In experiments on unstrained HfO2 (phase not stated), the smallest direct gap is 5.9 eV.
Task: estimate the HSEsol result for rutile HfO2 ((001) in-plane biaxial strain of +2%, no out-of-plane cell relaxation).
Answer: theoretical smallest direct gap 5.338 eV

Q: What does PET-OMAD-S (machine-learned potential) give for SbTe5 (space group P2/m) ((001) in-plane biaxial strain of +3%, no out-of-plane cell relaxation)?
A: The energy relative to the unstrained cell is 15.09 meV/atom and the mean in-plane stress, positive in tension is 2.381 GPa.

Task: estimate the rVV10 result for TaMoSe2Te2 (space group P3m1) (+1.6% biaxial strain in the (0001) plane).
Answer: density of states within about 0.2 eV of the Fermi level 0.544 states/eV per atom, energy relative to the unstrained cell 5.924 meV/atom and mean in-plane stress, positive in tension 2.342 GPa

Q: What does PET-OMAD-S (machine-learned potential) give for InNi2Ti (space group Fm-3m)?
A: The longitudinal speed of sound in a polycrystal is 5.025 km/s, the transverse speed of sound in a polycrystal is 2.264 km/s and the elastic Debye temperature is 317.1 K.

Q: What does DFT (PBEsol) give for Al4Ba2Si3As (space group P-4m2)?
A: The density of states within about 0.2 eV of the Fermi level is 0.328 states/eV per atom, the shear modulus (Hill average) is 32.40 GPa, the Young's modulus (Hill average) is 83.01 GPa, the elastic constant C11 is 100.7 GPa, the elastic constant C12 is 55.68 GPa and the elastic constant C13 is 33.60 GPa.

Q: What does SevenNet-l3i5 (machine-learned potential) give for Nb2W (space group C2/m)?
A: The volume is 17.6 Å³ per atom.

In the lab, unstrained Mn3Ge (D0_22, I4/mmm) shows a saturation moment per atom of 0.23 μB (298 K, composition Mn3.4Ge).
Q: What does r2SCAN+SOC give for L12 Mn3Ge (space group Pm-3m) (+2.4% uniaxial strain along [001], other dimensions held)?
A: The net moment is 2.38 μB per atom.

Task: estimate the r2SCAN+D3(BJ) result for SbAs3O4F4 (space group P1).
Answer: static permittivity 5.6

Task: estimate the hybrid DFT (HSE06) result for AlGa3As3N (space group Pmm2) (in the unit cell of Ga3AlP3N).
Answer: theoretical band gap 0.00 eV

Task: estimate the hybrid DFT (HSE06) result for WNbS4 (space group P2/m).
Answer: theoretical band gap 0.00 eV

Task: estimate the DFT (r2SCAN) result for Ge3SeTe2 (space group P3m1) (+2.4% biaxial strain in the (0001) plane, other dimensions held) (remark: without LO-TO splitting).
Answer: top optical phonon 183 cm⁻¹

Q: What does DFT (PBEsol) give for ZnMg4O5 (space group R-3m)?
A: The elastic constant C13 is 79.16 GPa, the elastic constant C33 is 340.1 GPa, the elastic constant C44 is 92.89 GPa, the Poisson's ratio (Hill average) is 0.233, the longitudinal speed of sound in a polycrystal is 8.506 km/s and the transverse speed of sound in a polycrystal is 5.019 km/s.